Calculated properties

compound  case  theory  remark  result
a-InGaZnO4 at a low density of 4.75 g/cm³  In atom (neighbours O at 2.12, 2.13, 2.27 and 2.28 Å; nearest metal Ga at 3.02 Å; 3.41 Å from the defect) with the most spin in its sphere at an O vacancy holding one H (charge 0; as H on metal; the missing O was bonded to 2 In and 1 Ga; nearest metals Ga at 1.7 Å, In at 2.7 Å, Zn at 3.3 Å, Ga at 3.3 Å and In at 3.4 Å)  r²SCAN  not checked against measurements; a learned potential made the glass; this method's Ga and In couplings were 30 to 70% too small in two measured radicals; the isotropic part lacks core polarization  ¹¹⁵In hyperfine tensor average (Axx + Ayy + Azz)/3 6996 MHz; weakest principal hyperfine coupling to the indium-115 nucleus 6894 MHz; ¹¹⁵In hyperfine coupling tensor principal component (intermediate in magnitude) 6898 MHz; principal ¹¹⁵In hyperfine coupling constant of greatest magnitude 7197 MHz
amorphous SiO2 with 4.1 OH per nm²  bis(cyclopentadienyl)cobalt adsorbed on a full inhibitor layer of acetic acid (bound by AcOH + OH* → C2H3O2* + H2O; 3.4 per nm²), less one molecule per cell,, 1.45 nm² cell  r2SCAN+rVV10  not checked against measurements; one patch of a glass that a learned potential made; the slab has a lower form  molecular adsorption energy (negative if bound) -0.61 eV